First-principles data

1. clean Si(001)-2×1, band of the wag of AsH2 bonded to Si (one mode per cell) at the reacting site after the step AsH3(g) → AsH2* + H* (at neighbouring atoms of two dimers in one row (bare Si and bare Ge)), 2.4 nm² cell: GGA-PBEsol (remark: the product may have lower forms) harmonic wavenumber 559 cm⁻¹
2. OH-terminated amorphous SiO2 (4.1 OH nm⁻²), band of the bend of OH bonded to Si (mixed with the Si-O stretch of OH bonded to Si; motion of the slab's own bonds; the lower in wavenumber of 2 such; one mode per cell) at the reacting site before the step O-SiHCl2* + H2O → O-SiHCl(OH)* + HCl (earlier: SiHCl3 binds at O-H and loses Cl as HCl), 1.5 nm² supercell: GGA-PBEsol (remark: such values missed their lab check in r2SCAN+rVV10; one small patch, and a learned potential made the glass) harmonic wavenumber 1062 cm⁻¹